{"compound": "AlN (wurtzite), Ca content 25% and Zr content 25% of cation sites", "system": "stress-free, single Al24Ca12Zr12N48 special quasirandom structure, collective polarization reversal through the hexagonal-BN-like intermediate", "method": "LDA", "remark": "not checked against measurements", "switching barrier [meV per formula unit]": 64.8, "energy of the reversed state relative to the start, with the dopants left in place [meV per formula unit]": -10.2, "spontaneous polarization (half the charge switched along c) [μC/cm²]": 87.7}
{"compound": "gallium-doped Hf0.5Zr0.5O2 in the polar Pca2_1 phase, Ga on 6.25% of cation sites with compensating V_O on 1.56% of O sites", "system": "(001) film, εxx = εyy = +1%, single SQS cell (Hf15Zr15Ga2O63), lowest unconstrained switching pathway found, 32 f.u. switched", "method": "LDA", "remark": "not checked against measurements; the path passes a structure below both polar states", "switching barrier [meV per formula unit]": 24.4}
{"compound": "o-HfO2 (Pca2₁, polar)", "system": "(101) film under +1% biaxial strain, lowest of the unconstrained polarization-reversal paths found, 32 f.u. reversed", "method": "r2SCAN+rVV10", "remark": "not checked against measurements", "switching barrier [meV per formula unit]": 66.0}
{"compound": "polar Pca2₁ phase of ZrO2 with 6.25 cat.% C", "system": "zero pressure, single Zr30C2O64 SQS realization, uniform (no nucleation or domain walls) switching via Pbcm with through-plane O displacement past the cations", "method": "HSE06 on r2SCAN+rVV10 geometries", "remark": "not checked against measurements", "switching barrier [meV per formula unit]": 221.3}
{"compound": "ZrO2:(Ga,Nb) in the polar Pca2₁ phase, on 6.25% and 6.25% of cation sites respectively", "system": "stress-free, single Zr28Ga2Nb2O64 special quasirandom structure, lowest-barrier path found without constraints for polarization reversal in 32 formula units", "method": "PBEsol", "remark": "not checked against measurements", "switching barrier [meV per formula unit]": 17.4}
{"compound": "yttrium-doped Hf0.5Zr0.5O2 in the polar Pca2_1 phase, Y on 6.25% of cation sites with compensating V_O on 1.56% of O sites", "system": "(001) film, -2% biaxial strain, Hf15Zr15Y2O63 SQS cell, homogeneous polarization switching via the tetragonal phase", "method": "HSE06 on r2SCAN+rVV10 geometries", "remark": "not checked against measurements", "switching barrier [meV per formula unit]": 41.6}
{"compound": "wurtzite GaN alloyed with Y at 33.3% of the cation sites", "system": "(0001) film, εxx = εyy = +1%, single SQS cell (Ga32Y16N48), lowest unconstrained switching pathway found, 48 f.u. switched", "method": "HSE06 on r2SCAN+rVV10 geometries", "remark": "not checked against measurements", "switching barrier [meV per formula unit]": 48.4}
{"compound": "wurtzite Al0.75Sc0.25N alloyed with Y at 8.33% of the cation sites", "system": "stress-free, single Al32Sc12Y4N48 special quasirandom structure, collective polarization reversal through the hexagonal-BN-like intermediate", "method": "PBEsol", "remark": "not checked against measurements", "switching barrier [meV per formula unit]": 88.5, "energy of the reversed state relative to the start, with the dopants left in place [meV per formula unit]": 12.7}
{"compound": "scandium-doped ZrO2 in the polar Pca2_1 phase, Sc on 6.25% of cation sites with compensating V_O on 1.56% of O sites", "system": "(001) epitaxial film, biaxial strain of -2%, alloy modelled by one Zr30Sc2O63 SQS, spatially uniform switching where the spacer layers turn polar and the polar layers turn into spacers", "method": "HSE06 on r2SCAN+rVV10 geometries", "remark": "not checked against measurements", "switching barrier [meV per formula unit]": 36.6}
{"compound": "wurtzite Ga0.75Sc0.25N with charge-compensating vacancies on 4.17% of cation sites and 4.17% of N sites", "system": "stress-free, single Ga34Sc12N46 special quasirandom structure, collective polarization reversal through the hexagonal-BN-like intermediate", "method": "LDA", "remark": "not checked against measurements; includes an atom's hop to another site", "switching barrier [meV per formula unit]": 259.9, "energy of the reversed state relative to the start, with the dopants left in place [meV per formula unit]": 5.8}
{"compound": "strontium-doped HfO2 in the polar Pca2_1 phase, Sr on 3.12% of cation sites with compensating V_O on 1.56% of O sites", "system": "(001) film, 0% biaxial strain, Hf31SrO63 SQS cell, homogeneous polarization switching via the tetragonal phase", "method": "r²SCAN", "remark": "not checked against measurements; the tetragonal structure is distorted", "switching barrier [meV per formula unit]": 74.0, "energy of the reversed state relative to the start, with the dopants left in place [meV per formula unit]": 28.3, "spontaneous polarization (half the charge switched along c) [μC/cm²]": 47.5}
{"compound": "GaN in the B4 (wurtzite) structure", "system": "(0001) film under +1% biaxial strain, lowest of the unconstrained polarization-reversal paths found, 48 f.u. reversed", "method": "r²SCAN", "remark": "not checked against measurements", "switching barrier [meV per formula unit]": 115.4}
{"compound": "scandium-doped Hf0.5Zr0.5O2 in the polar Pca2_1 phase, Sc on 6.25% of cation sites with compensating V_O on 1.56% of O sites", "system": "(001) thin film, in-plane biaxial strain -3%, one Hf15Zr15Sc2O63 quasirandom supercell, homogeneous ferroelectric switching along the Pbcm path in which O²⁻ penetrates the cation planes", "method": "LDA", "remark": "not checked against measurements", "switching barrier [meV per formula unit]": 104.4, "energy of the reversed state relative to the start, with the dopants left in place [meV per formula unit]": 2.3, "spontaneous polarization (half the charge switched along c) [μC/cm²]": 66.9}
{"compound": "wurtzite AlN alloyed with Sc at 8.33% of the cation sites", "system": "Al44Sc4N48 SQS (one configuration), (0001) film strained biaxially by -2%, homogeneous +P to -P or reverse switching through the layered hexagonal structure", "method": "PBEsol", "remark": "not checked against measurements", "switching barrier [meV per formula unit]": 504.6, "energy of the reversed state relative to the start, with the dopants left in place [meV per formula unit]": 0.0}
{"compound": "polar orthorhombic (Pca21) HfO2 with Ga on 12.5% of the cation sites and Ta on 12.5% of the cation sites", "system": "stress-free, one quasi-random Hf24Ga4Ta4O64 cell, uniform polarization reversal with the polar and spacer layers swapping roles", "method": "r²SCAN", "remark": "not checked against measurements", "switching barrier [meV per formula unit]": 10.8, "energy of the reversed state relative to the start, with the dopants left in place [meV per formula unit]": 9.3, "spontaneous polarization (half the charge switched along c) [μC/cm²]": 30.8}
{"compound": "HfO2:(Al,Nb) in the polar Pca2₁ phase, on 6.25% and 6.25% of cation sites respectively", "system": "fully relaxed at zero stress, one Hf28Al2Nb2O64 special quasirandom structure, uniform switching path that exchanges the polar and spacer layers", "method": "LDA", "remark": "not checked against measurements", "switching barrier [meV per formula unit]": 91.8, "energy of the reversed state relative to the start, with the dopants left in place [meV per formula unit]": 9.2, "spontaneous polarization (half the charge switched along c) [μC/cm²]": 53.3}